Computed values

BaAgAmS3 (C2/m) by r²SCAN+rVV10 → silver 4d occupation number per atom 9.8, barycentre of the filled part of the Ag 4d band referenced to the Fermi energy -3.69 eV, barium 5p occupation number per atom 6.0, barycentre of the filled part of the Ba 5p band referenced to the Fermi energy -12.64 eV, americium 6d occupation number per atom 2.0, americium 5f occupation number per atom 6.4
KAg5Cl6 (C2/m) by DFT-r2SCAN → potassium 3p occupation number per atom 6.0, normalized first moment of the occupied K 3p projected density of states about the VBM -12.55 eV, silver 4d occupation number per atom 9.9, normalized first moment of the occupied Ag 4d projected density of states about the VBM -1.96 eV, chlorine 3p occupation number per atom 5.6, normalized first moment of the occupied Cl 3p projected density of states about the VBM -2.99 eV
Ni7GaGe2 (I4/mmm) by DFT-r2SCAN → nickel 3d occupation number per atom 8.9, barycentre of the filled part of the Ni 3d band referenced to the Fermi energy -1.95 eV, gallium 4s occupation number per atom 1.3, barycentre of the filled part of the Ga 4s band referenced to the Fermi energy -7.61 eV, gallium 4p occupation number per atom 2.6, barycentre of the filled part of the Ga 4p band referenced to the Fermi energy -4.03 eV
SrLaTi2O6 (I-42m) by r²SCAN+U → lanthanum 5d occupation number per atom 1.1, barycentre of the filled part of the La 5d band referenced to the Fermi energy -6.14 eV, lanthanum 4f occupation number per atom 0.2, barycentre of the filled part of the La 4f band referenced to the Fermi energy -4.92 eV, titanium 3d occupation number per atom 2.0, barycentre of the filled part of the Ti 3d band referenced to the Fermi energy -5.44 eV
Sc2In4O9 (P-3c1) by DFT-r2SCAN → oxygen 2p occupation number per atom 5.0, normalized first moment of the occupied O 2p projected density of states about the VBM -1.72 eV
FeCoPd3 (P21/m) by DFT-r2SCAN → iron 3d occupation number per atom 6.4, barycentre of the filled part of the Fe 3d band referenced to the Fermi energy -3.65 eV, cobalt 3d occupation number per atom 7.7, barycentre of the filled part of the Co 3d band referenced to the Fermi energy -2.60 eV, palladium 4d occupation number per atom 9.3, barycentre of the filled part of the Pd 4d band referenced to the Fermi energy -3.23 eV
Ti2O(PO4)2·H2O (P2_1) by DFT-r2SCAN → titanium 3d occupation number per atom 1.9, normalized first moment of the occupied Ti 3d projected density of states about the VBM -3.43 eV, hydrogen 1s occupation number per atom 0.3, normalized first moment of the occupied H 1s projected density of states about the VBM -7.15 eV, phosphorus 3p occupation number per atom 1.0, normalized first moment of the occupied P 3p projected density of states about the VBM -5.03 eV
ZrNi5Si (P4/mmm) by DFT-r2SCAN → zirconium 4d occupation number per atom 3.2, barycentre of the filled part of the Zr 4d band referenced to the Fermi energy -3.40 eV, nickel 3d occupation number per atom 8.9, barycentre of the filled part of the Ni 3d band referenced to the Fermi energy -2.49 eV, silicon 3p occupation number per atom 3.2, barycentre of the filled part of the Si 3p band referenced to the Fermi energy -4.71 eV
Cs2SrH4 (I4/mmm) by r²SCAN+rVV10 → cesium 5p occupation number per atom 6.0, normalized first moment of the occupied Cs 5p projected density of states about the VBM -7.99 eV, hydrogen 1s occupation number per atom 1.6, normalized first moment of the occupied H 1s projected density of states about the VBM -0.75 eV
Ba6NiAu2 (Pnnm) by DFT-r2SCAN → barium 5p occupation number per atom 6.0, barycentre of the filled part of the Ba 5p band referenced to the Fermi energy -14.47 eV, nickel 3d occupation number per atom 9.2, barycentre of the filled part of the Ni 3d band referenced to the Fermi energy -1.47 eV, gold 5d occupation number per atom 9.8, barycentre of the filled part of the Au 5d band referenced to the Fermi energy -4.85 eV
InGa6 (P4/nbm) by DFT-r2SCAN → indium 5s occupation number per atom 1.3, barycentre of the filled part of the In 5s band referenced to the Fermi energy -3.90 eV, indium 5p occupation number per atom 1.3, barycentre of the filled part of the In 5p band referenced to the Fermi energy -4.26 eV, gallium 4s occupation number per atom 1.1, barycentre of the filled part of the Ga 4s band referenced to the Fermi energy -5.73 eV
Sm3GaO6 (Cmc21) by DFT-r2SCAN → oxygen 2p occupation number per atom 4.9, normalized first moment of the occupied O 2p projected density of states about the VBM -1.61 eV
RbTiSn2Cl8 (P-1) by r²SCAN+U+rVV10 → rubidium 4p occupation number per atom 6.0, normalized first moment of the occupied Rb 4p projected density of states about the VBM -10.19 eV, titanium 3d occupation number per atom 2.4, normalized first moment of the occupied Ti 3d projected density of states about the VBM -2.55 eV, tin 5s occupation number per atom 1.9, normalized first moment of the occupied Sn 5s projected density of states about the VBM -5.18 eV
C10H12ClN3O (P-1) by r²SCAN+rVV10 → nitrogen 2p occupation number per atom 3.6, normalized first moment of the occupied N 2p projected density of states about the VBM -5.29 eV, chlorine 3p occupation number per atom 5.7, normalized first moment of the occupied Cl 3p projected density of states about the VBM -0.33 eV
LaNiIrAs2 (P4/nmm) by DFT-r2SCAN → lanthanum 5d occupation number per atom 2.2, barycentre of the filled part of the La 5d band referenced to the Fermi energy -2.86 eV, lanthanum 4f occupation number per atom 0.2, barycentre of the filled part of the La 4f band referenced to the Fermi energy -1.79 eV, nickel 3d occupation number per atom 8.9, barycentre of the filled part of the Ni 3d band referenced to the Fermi energy -1.62 eV
C18H20MnN4O8 (P-1) by r²SCAN+rVV10 → nitrogen 2p occupation number per atom 3.2, normalized first moment of the occupied N 2p projected density of states about the VBM -5.37 eV, hydrogen 1s occupation number per atom 0.6, normalized first moment of the occupied H 1s projected density of states about the VBM -7.47 eV, manganese 3d occupation number per atom 5.2, normalized first moment of the occupied Mn 3d projected density of states about the VBM -1.79 eV
LaPdAl4Ge2 (R-3m) by DFT-r2SCAN → aluminum 3p occupation number per atom 2.0, barycentre of the filled part of the Al 3p band referenced to the Fermi energy -3.81 eV, germanium 4s occupation number per atom 1.3, barycentre of the filled part of the Ge 4s band referenced to the Fermi energy -8.79 eV, germanium 4p occupation number per atom 3.1, barycentre of the filled part of the Ge 4p band referenced to the Fermi energy -2.84 eV
Ga2TiO5 (C2/c) by DFT-r2SCAN → oxygen 2p occupation number per atom 4.9, normalized first moment of the occupied O 2p projected density of states about the VBM -2.33 eV
Mg8IrAu2 (C2/m) by DFT-r2SCAN → iridium 5d occupation number per atom 8.8, barycentre of the filled part of the Ir 5d band referenced to the Fermi energy -2.29 eV, gold 5d occupation number per atom 9.8, barycentre of the filled part of the Au 5d band referenced to the Fermi energy -5.25 eV
C10H12AgF3N2O2 (P-1) by r²SCAN+rVV10 → silver 4d occupation number per atom 9.9, normalized first moment of the occupied Ag 4d projected density of states about the VBM -1.60 eV, carbon 2p occupation number per atom 2.6, normalized first moment of the occupied C 2p projected density of states about the VBM -5.60 eV, oxygen 2p occupation number per atom 4.7, normalized first moment of the occupied O 2p projected density of states about the VBM -3.46 eV
RbCuH2F8 (C2/m) by DFT-r2SCAN → fluorine 2p occupation number per atom 5.5, normalized first moment of the occupied F 2p projected density of states about the VBM -1.55 eV
InBrCl4 (C2/c) by r²SCAN+rVV10 → indium 5s occupation number per atom 0.8, normalized first moment of the occupied In 5s projected density of states about the VBM -6.55 eV, indium 5p occupation number per atom 1.4, bromine 4p occupation number per atom 4.9, normalized first moment of the occupied Br 4p projected density of states about the VBM -1.47 eV, chlorine 3p occupation number per atom 5.3
Y3ZrSb5 (P6_3/mcm) by r²SCAN+rVV10 → yttrium 4d occupation number per atom 2.1, zirconium 4d occupation number per atom 3.2, barycentre of the filled part of the Zr 4d band referenced to the Fermi energy -2.33 eV, antimony 5s occupation number per atom 1.6, barycentre of the filled part of the Sb 5s band referenced to the Fermi energy -9.46 eV, antimony 5p occupation number per atom 3.6
Nb5W4Mo (P4/mmm) by DFT-r2SCAN → niobium 4d occupation number per atom 4.2, barycentre of the filled part of the Nb 4d band referenced to the Fermi energy -2.12 eV, tungsten 5d occupation number per atom 4.9, barycentre of the filled part of the W 5d band referenced to the Fermi energy -2.01 eV, molybdenum 4d occupation number per atom 5.3, barycentre of the filled part of the Mo 4d band referenced to the Fermi energy -1.93 eV
Ca2ZnAl6 (C2/m) by DFT-r2SCAN → zinc 3d occupation number per atom 9.9, barycentre of the filled part of the Zn 3d band referenced to the Fermi energy -7.76 eV, aluminum 3p occupation number per atom 2.5, barycentre of the filled part of the Al 3p band referenced to the Fermi energy -3.28 eV
BiFeO3 (R3m) by r²SCAN+U → oxygen 2p occupation number per atom 5.1, normalized first moment of the occupied O 2p projected density of states about the VBM -2.44 eV
Rb3YTh2Te6 (C2/m) by r²SCAN+rVV10 → rubidium 4p occupation number per atom 6.0, barycentre of the filled part of the Rb 4p band referenced to the Fermi energy -12.93 eV, yttrium 4d occupation number per atom 2.0, thorium 6d occupation number per atom 2.7, thorium 5f occupation number per atom 0.5, barycentre of the filled part of the Th 5f band referenced to the Fermi energy -2.79 eV
La10Sn3As3 (P-62m) by DFT-r2SCAN → tin 5p occupation number per atom 2.9, barycentre of the filled part of the Sn 5p band referenced to the Fermi energy -1.69 eV, arsenic 4s occupation number per atom 1.5, barycentre of the filled part of the As 4s band referenced to the Fermi energy -10.57 eV, arsenic 4p occupation number per atom 3.7, barycentre of the filled part of the As 4p band referenced to the Fermi energy -2.70 eV
Li4Sr3As2P2 (Immm) by DFT-r2SCAN → arsenic 4s occupation number per atom 1.7, normalized first moment of the occupied As 4s projected density of states about the VBM -9.87 eV, arsenic 4p occupation number per atom 5.0, normalized first moment of the occupied As 4p projected density of states about the VBM -1.78 eV, phosphorus 3p occupation number per atom 4.4, normalized first moment of the occupied P 3p projected density of states about the VBM -2.65 eV
LaNiCuAl2 (P4/nmm) by DFT-r2SCAN → copper 3d occupation number per atom 9.7, barycentre of the filled part of the Cu 3d band referenced to the Fermi energy -3.33 eV, aluminum 3p occupation number per atom 2.3, barycentre of the filled part of the Al 3p band referenced to the Fermi energy -2.52 eV
Sc3Au2Ga3 (Cmcm) by DFT-r2SCAN → scandium 3d occupation number per atom 1.8, barycentre of the filled part of the Sc 3d band referenced to the Fermi energy -1.88 eV, gold 5d occupation number per atom 9.5, barycentre of the filled part of the Au 5d band referenced to the Fermi energy -5.46 eV, gallium 4s occupation number per atom 1.2, barycentre of the filled part of the Ga 4s band referenced to the Fermi energy -6.74 eV
Sr2ZnGa5 (Cmcm) by DFT-r2SCAN → zinc 3d occupation number per atom 10, barycentre of the filled part of the Zn 3d band referenced to the Fermi energy -7.41 eV, gallium 4s occupation number per atom 1.2, barycentre of the filled part of the Ga 4s band referenced to the Fermi energy -6.22 eV, gallium 4p occupation number per atom 2.4, barycentre of the filled part of the Ga 4p band referenced to the Fermi energy -2.72 eV